Calculated properties

La₆RuAu₂ (No. 14)
functional: r²SCAN
electronic density of states N(EF) with SO coupling: 0.98 per eV per atom

LaPtBi (No. 186)
functional: r2SCAN+rVV10
solar absorptance αs (opaque): 49 %
visible light transmittance of a 10 nm film: 23 %
hyperbolic bandwidth: 0.00 eV
avg. Im ε_inter for λ from 800 to 2500 nm: 19

CsTlSnCl₄ (No. 107)
functional: r2SCAN+rVV10
calculated band gap Eg: 1.84 eV

Cs₂Pd₂RhS₄ (No. 69)
functional: r2SCAN+rVV10
E_hull: 32 meV atom⁻¹
E_coh: 4.03 eV per atom
density ρ: 5.08 g/cm^3

BaLaIrO₆ (No. 149)
functional: r²SCAN
magnitude of the Ir spin magnetic moment with spin-orbit coupling: 0.70 μ_B
net spin magnetic moment including spin–orbit interaction: 1.87 μB per formula unit

Na₄CaGe₂Se₆ (No. 5)
functional: r2SCAN+rVV10
energy spacing of the two uppermost valence bands: 0.10 eV

Zr6NiBi2 (P-62m)
functional: r²SCAN
average partial charge on zirconium by Bader partitioning: 0.93 e
average partial charge on nickel by Bader partitioning: -2.18 e
average partial charge on bismuth by Bader partitioning: -1.70 e

CuTa₂O₆ (No. 2)
functional: r²SCAN
magnetic moment: 0.00 μ_B/atom